{"compound": "LaOs2GeSi", "space_group": "I4mm", "method": "r²SCAN+rVV10", "net magnetic moment [μB per atom]": 0.00}
{"compound": "Ge2HSi", "space_group": "P-1, No. 2", "method": "r²SCAN+rVV10", "net magnetic moment [μB per atom]": 0.00}
{"compound": "Bi4Hg3Li2Pb", "space_group": "P4/mmm, No. 123", "method": "r²SCAN+rVV10", "net magnetic moment [μB per atom]": 0.00}
{"compound": "As2O8Sr3", "space_group": "R-3m, No. 166", "method": "r²SCAN", "net magnetic moment [μB per atom]": 0.00}
{"compound": "BaO8Re2", "space_group": "R3, No. 146", "method": "r²SCAN", "net magnetic moment [μB per atom]": 0.00}
{"compound": "Fe3Si", "space_group": "Pm-3m, No. 221", "method": "PBE", "net magnetic moment [μB per atom]": 1.55, "experiment": "Fe3Si (D0_3 (AlFe3 type), Fm-3m): saturation moment per atom 1.21 μB (6.5 K)"}
{"compound": "CsClO4", "space_group": "Pnma", "method": "r²SCAN", "net magnetic moment [μB per atom]": 0.00}
{"compound": "LiCuF4", "space_group": "Cmmm", "method": "HSE06", "net magnetic moment [μB per atom]": 0.00}
{"compound": "O8Pt3Zn2", "space_group": "R-3m, No. 166", "method": "r²SCAN", "net magnetic moment [μB per atom]": 0.00}
{"compound": "ThNI", "space_group": "P4/nmm", "method": "rev-vdW-DF2", "net magnetic moment [μB per atom]": 0.00}
{"compound": "CuSbF6", "space_group": "R-3", "method": "r²SCAN", "net magnetic moment [μB per atom]": 0.00}
{"compound": "Ag2KS4Ta", "space_group": "I-42m, No. 121", "method": "r²SCAN", "net magnetic moment [μB per atom]": 0.00}
{"compound": "YCuCl4", "space_group": "I41/a", "method": "r²SCAN+D4", "net magnetic moment [μB per atom]": 0.00}
{"compound": "AsNaS4Zr3", "space_group": "P3m1, No. 156", "method": "r²SCAN+rVV10", "net magnetic moment [μB per atom]": 0.00}
{"compound": "Be2CuGaS4", "space_group": "I-4, No. 82", "method": "HSE06", "net magnetic moment [μB per atom]": 0.00}
{"compound": "AgBi6S9", "space_group": "C2/m, No. 12", "method": "r²SCAN+rVV10", "net magnetic moment [μB per atom]": 0.00}